Q: What does PET-OMAD-S (machine-learned potential) give for Ca7Sr (P-6m2)?
A: The volume per atom is 41.9 Å³ per atom.

Q: What does DFT (PBEsol) give for the (100) surface of Mg3H2Cl4 (I4/mmm) (14.6 Å slab)?
A: The distance between the top and bottom atomic planes of the slab is 14.66 Å and the closest atom–atom distance is 1.785 Å.

Q: What does DFT (PBEsol) give for CuZnSSe (P3m1)?
A: The density of states within about 0.2 eV of the Fermi energy is 0.469 states/eV per atom and the average electron speed at the Fermi level is 3.979 10⁵ m/s.

Q: What does DFT (PBEsol) give for Au2Ag3Eu (Cmmm)?
A: The density is 11.89 g/cm³, the average nearest-neighbor distance ⟨d_NN⟩ is 2.841 Å, the a is 5.552 Å, the b-axis lattice constant is 9.551 Å, the c-axis length is 4.580 Å and the mean nearest-neighbour (NN) distance of gold for a coordination number of 6 is 2.778 Å.

Q: What does DFT-LDA give for hcp Y?
A: The density of states within about 0.4 eV of the Fermi energy is 1.713 states/eV per atom.

Task: estimate the DFT-LDA result for a sheet of Cd2I2BrCl.
Answer: calculated band gap 2.33 eV

Task: estimate the DFT (PBEsol) result for the (11-20) surface of GaAlSb2 (R3m) (10.9 Å film).
Answer: electron affinity 4.24 eV

Q: What does r2SCAN+rVV10 give for the (110) surface of In4Cu (Ccce) (11.0 Å slab) (remark: doubtful: it includes the strain energy of another functional's geometry)?
A: The surface energy is 0.75 J m⁻².

Q: What does DFT (PBE) give for neutral Ga on the As site (site 1 of 2) in Ga3PAs2 (P3m1) (+0.5% biaxial strain in the (0001) plane (cubic {111}), 24-atom supercell, referenced to the pure elements) (remark: doubtful)?
A: The formation energy is 1.64 eV.

Q: What does DFT (PBEsol) give for the (110) surface of EuS (Fm-3m) (6.1 Å slab)?
A: The average nearest-neighbor distance ⟨d_NN⟩ is 2.825 Å, the distance between the top and bottom atomic planes of the slab is 4.001 Å and the closest atom–atom distance is 2.806 Å.

Q: What does DFT (PBEsol) give for GaBSb2 (R3m)?
A: The a is 3.990 Å and the c-axis length is 19.95 Å.

Q: What does r2SCAN meta-GGA give for the (11-20) surface of CdMgSSe (P3m1) (6.2 Å slab)?
A: The electron affinity is 3.45 eV.